compound & space group & case & functional & E_vac − E_CBM [eV] \\
\hline
KInS & Cmcm, No. 63 & (001) facet, slab thickness = 9.0 Å & HISS & 2.51 \\